C19H16N2O2S in P-1, no. 2
functional: r2SCAN+rVV10
electric field gradient V_zz at S: -24.5 ×10²¹ V/m²
EFG asymmetry parameter η at the S site: 0.70
size of the S NMR quadrupolar coupling C_Q: 41.1 MHz
highest zero-field quadrupole resonance frequency of the S nuclei: 22.2 MHz